SrPtSi in P213, electrons by HSE06 + spin-orbit coupling → thermopower at 600 K for a doping level of 1e+18 cm⁻³ 13 uV/K, thermopower at 600 K for a doping level of 1e+19 cm⁻³ 13 uV/K, thermopower at 600 K for a doping level of 1e+20 cm⁻³ 13 uV/K, thermopower at 600 K for a doping level of 1e+21 cm⁻³ 12 uV/K
TlCrP₂O₇ in P2₁/c by r2SCAN+U (remark: without LO-TO splitting) → top zone-centre optical mode 1257 1/cm
alpha-cadmium(II) sulfate by DFT (r2SCAN) → highest longitudinal-optic (LO) polar mode frequency 1230 1/cm
EuBi₂O₄I in P4/mmm, calculated at 600 K by DFT (r2SCAN) → median group velocity vg of the heat carriers in the most thermally resistive direction 1.5 km s⁻¹, median lifetime of heat-carrying phonons along the direction of lowest thermal conductivity 18 ps
chalcopyrite-type zinc tin antimonide, calculated at 300 K by r2SCAN+rVV10 → size of cubic forces relative to harmonic forces in per cent for classical thermal motion 19, % of heat-carrying phonon scattering from 4ph processes 16, Wigner coherence term as a percentage of total κL 1
SrGeS₂ in Pm, calculated at 300 K by DFT (r2SCAN) → phonon thermal conductivity in the a direction inside one 100 nm grain 1.8 W m-1 K-1, b-axis lattice thermal conductivity of a single 100 nm grain 2.4 W m-1 K-1, lattice thermal conductivity along the c axis within a single 100 nm grain 1.8 W m-1 K-1
V₅S₈ (pentavanadium octasulfide) in C2/m, calculated at 600 K by DFT (r2SCAN) → lattice thermal conductivity κL 3.2 W m-1 K-1, isotopically pure lattice thermal conductivity 3.2 W m-1 K-1, phonon thermal conductivity for a grain size of 100 nm 2.5 W m-1 K-1, lattice thermal diffusivity αL 1.4 mm²/s, CV 2.30 MJ/(m³ K), anharmonic phonon linewidth as a percentage of phonon frequency (weighted by heat capacity) 2.7
BaPd₂Se₄ in P2₁/m by r2SCAN + spin-orbit coupling (remark: The undoped crystal's own electrons and holes change the coefficient by 10 μV/K or more up to 10¹⁸ per cm³ at 600 K and up to 10¹⁹ at 900 K, and the second set's often at heavier doping and lower temperature too. Those values, of which some even have their sign reversed, hang on the gap, and on giving electrons and holes the same relaxation time. r2SCAN usually makes a gap too narrow. HSE06 gives these bands a gap of 1.09 eV) → intrinsic carrier concentration at 600 K 2e+17 cm⁻³, intrinsic carrier concentration at 900 K 3.4e+18 cm⁻³
Ca₃AsCl₃ in Pm3̄m, hole transport by HSE06 + spin-orbit coupling → maximum power factor per unit relaxation time (PF/τ) for Seebeck magnitudes ≥ 100 μV/K at 600 K 17 ×10¹⁰ W/(m K² s)
SrTb₂S₄ in Pnma by DFT (r2SCAN) → largest phonon frequency in the Brillouin zone 351 1/cm, maximum ωLO(Γ) 351 1/cm, ⟨ωph⟩ 174 1/cm, Debye temperature θD from the average phonon frequency 333 K, widest phononic band gap 21 1/cm, ZPE 32.3 meV atom⁻¹
Cu₂NiSiO₅ in C2/m by r2SCAN+U → u_rms(Si) along a at 298 K 0.066 Å, √⟨u_b²⟩ of Si at 298 K 0.067 Å, root-mean-square displacement of silicon along the c axis at 298 K 0.061 Å, u_rms(O) along a at 298 K 0.080 Å, √⟨u_b²⟩ of O at 298 K 0.081 Å, root-mean-square displacement of oxygen along the c axis at 298 K 0.074 Å
TiSn3O8 in Immm, holes by HSE06 + spin-orbit coupling → thermopower at 900 K for a doping level of 1e+18 cm⁻³ 705 uV/K, thermopower at 900 K for a doping level of 1e+19 cm⁻³ 507 uV/K, thermopower at 900 K for a doping level of 1e+20 cm⁻³ 311 uV/K, thermopower at 900 K for a doping level of 1e+21 cm⁻³ 140 uV/K
Te₂SO₇ in Pmn2₁ by r2SCAN+rVV10 → isochoric specific heat capacity (298 K) 0.437 J/g·K
YBiSe3 in P21/m, at 300 K by r2SCAN+rVV10 → median phonon mean free path for heat conduction 35 nm, v_median of heat-carrying phonons 1.5 km s⁻¹, median lifetime of heat-carrying phonons 23 ps
AgAl₃As₂Te₂ in P4̄m2 by r2SCAN+rVV10 → dNN(Al–As) 2.48 Å, dNN(Al–Te) 2.61 Å, dNN(Ag–Te) 2.76 Å
Sc2GeBr2 in R-3m, at 600 K by r2SCAN+rVV10 → size of cubic forces relative to harmonic forces in per cent for classical thermal motion 27, % of heat-carrying phonon scattering from 4ph processes 11, Wigner coherence term as a percentage of total κL 6